DFT results

Compound	Space group	System	Method	Result
Sn$_{0.5}$Ir$_{0.5}$O$_2$	P4$_2$/mnm	randomly substituted solid solution	r2SCAN	mean abs. μ$_{spin}$ in Ir spheres 0.25 Bohr magnetons
Mg0.5Mn0.5Se	P63mc	random alloy	r2SCAN+rVV10	mean abs. μ$_{spin}$ in Mn spheres 4.28 Bohr magnetons
Ge0.938V0.062S	Pnma	random alloy	r2SCAN+rVV10	mean abs. μ$_{spin}$ in V spheres 2.33 Bohr magnetons
Zn$_{0.875}$Ru$_{0.125}$O	P6$_3$mc	randomly substituted solid solution	r2SCAN	mean abs. μ$_{spin}$ in Ru spheres 1.81 Bohr magnetons
Ir0.25Ti0.75O2	P42/mnm	random alloy	r2SCAN	mean abs. μ$_{spin}$ in Ir spheres 0.23 Bohr magnetons
Hf$_{0.625}$Mo$_{0.375}$O$_2$	P2$_1$/c	randomly substituted solid solution	r2SCAN	mean abs. μ$_{spin}$ in Mo spheres 1.03 Bohr magnetons
Lu$_2$Ru$_{0.5}$Ti$_{1.5}$O$_7$	Fd-3m	randomly substituted solid solution	r2SCAN	mean abs. μ$_{spin}$ in Ru spheres 1.20 Bohr magnetons
Al$_{0.733}$Co$_{0.267}$P	F-43m	randomly substituted solid solution	r2SCAN	mean abs. μ$_{spin}$ in Co spheres 1.12 Bohr magnetons
Ru0.25Co0.75Si	P213	random alloy	r2SCAN	mean abs. μ$_{spin}$ in Co spheres 0.47 Bohr magnetons; mean abs. μ$_{spin}$ in Ru spheres 0.13 Bohr magnetons